Within TASK on r2SCAN+rVV10 geometries, P-3m1 HfS2 doped with 6.2×10^20 cm^-3 N on S sites (2.08% substitution) (layered bulk, neutral dopants in a periodic supercell, undoped r2SCAN+rVV10 lattice parameters, without SOC) (remark: the same calculation in HSE06 missed its lab check) is found to have a plasma effective mass of holes (undoped host, rigid bands, same carrier density) of 0.910 m_0 and an unscreened plasma energy Ep for an equal density of holes in the frozen band structure of the undoped crystal of 0.970 eV.
niobium-doped cubic SrTiO3 (space group Pm-3m), 12.5% Ti-site substitution, 2.1×10²¹ cm⁻³ (neutral dopants in a periodic supercell, undoped r2SCAN lattice parameters, without SOC) was studied in r²SCAN (remark: the same calculation in HSE06 missed its lab check; forms that distort the whole host were lower), where its optical effective mass m*_opt from rigidly filling the undoped host's conduction band with as many electrons equals 0.783 m_0 and its unscreened plasma energy Ep for an equal density of conduction electrons in the frozen band structure of the undoped crystal equals 1.92 eV.
Within LAK on r2SCAN geometries, heavily doped AlAs (F-43m) with 3.12% substitution of As by C ([C] = 6.8×10²⁰ cm⁻³) (neutral dopants in a periodic supercell, undoped r2SCAN lattice parameters, without SOC) (remark: the same calculation in HSE06 missed its lab check) is found to have a plasma effective mass of holes (undoped host, rigid bands, same carrier density) of 0.568 m_0 and an unscreened plasma energy Ep for an equal density of holes in the frozen band structure of the undoped crystal of 1.29 eV.
Within LAK on r2SCAN geometries, heavily doped AlAs (F-43m) with 1.56% substitution of As by C ([C] = 3.4×10²⁰ cm⁻³) (neutral dopants in a periodic supercell, undoped r2SCAN lattice parameters, without SOC) (remark: the same calculation in HSE06 missed its lab check) is found to have a plasma effective mass of holes (undoped host, rigid bands, same carrier density) of 0.553 m_0 and an unscreened plasma energy Ep for an equal density of holes in the frozen band structure of the undoped crystal of 0.923 eV.
Within r²SCAN, InAlP2 in the P-4m2 structure with 3.12% substitution of In by Si (3.4×10²⁰ cm⁻³) (neutral dopants arranged periodically in an ordered alloy, fixed undoped r2SCAN cell, without spin-orbit interaction) (remark: the same calculation in HSE06 missed its lab check) is found to have an optical effective mass m*_opt from rigidly filling the undoped host's conduction band with as many electrons of 0.428 m_0 and an unscreened plasma energy Ep for an equal density of conduction electrons in the frozen band structure of the undoped crystal of 1.05 eV.
Si (Fd-3m) with In on 0.781% of the Si sites (3.9×10²⁰ cm⁻³) (periodic array of neutral dopants, at the undoped r2SCAN lattice, no spin-orbit coupling) was studied in HSE06 on r2SCAN geometries (remark: this method missed its lab check), where its plasma effective mass of holes (undoped host, rigid bands, same carrier density) equals 0.350 m_0 and its unscreened plasma energy Ep for an equal density of holes in the frozen band structure of the undoped crystal equals 1.23 eV.
Within LAK on r2SCAN geometries, InAlP2 in the P-4m2 structure with 6.25% substitution of Al by Cd (6.8×10²⁰ cm⁻³) (neutral dopants arranged periodically in an ordered alloy, fixed undoped r2SCAN cell, without spin-orbit interaction) (remark: the same calculation in HSE06 missed its lab check) is found to have a plasma effective mass of holes (undoped host, rigid bands, same carrier density) of 0.700 m_0 and an unscreened plasma energy Ep for an equal density of holes in the frozen band structure of the undoped crystal of 1.16 eV.
AlP (F-43m) with S on 3.12% of the P sites (7.6×10²⁰ cm⁻³) (periodic array of neutral dopants, at the undoped r2SCAN lattice, no spin-orbit coupling) was studied in HSE06 on r2SCAN geometries (remark: this method missed its lab check), where its optical effective mass m*_opt from rigidly filling the undoped host's conduction band with as many electrons equals 0.408 m_0 and its unscreened plasma energy Ep for an equal density of conduction electrons in the frozen band structure of the undoped crystal equals 1.60 eV.
Within TASK on r2SCAN geometries, SiC (polytype 3C, space group F-43m, dopant Se, C-site dopant occupancy 6.25%, concentration 3.0×10²¹ cm⁻³) (neutral dopants in a periodic supercell, undoped r2SCAN lattice parameters, without SOC) (remark: the same calculation in HSE06 missed its lab check) is found to have an optical effective mass m*_opt from rigidly filling the undoped host's conduction band with as many electrons of 0.434 m_0 and an unscreened plasma energy Ep for an equal density of conduction electrons in the frozen band structure of the undoped crystal of 4.39 eV.
HfS2 (P-3m1) with Cl on 1.04% of the S sites (3.1×10²⁰ cm⁻³) (bulk layered crystal, periodic array of neutral dopants, at the undoped r2SCAN+rVV10 lattice, no spin-orbit coupling) was studied in TASK on r2SCAN+rVV10 geometries (remark: the same calculation in HSE06 missed its lab check), where its optical effective mass m*_opt from rigidly filling the undoped host's conduction band with as many electrons equals 0.680 m_0 and its unscreened plasma energy Ep for an equal density of conduction electrons in the frozen band structure of the undoped crystal equals 0.793 eV.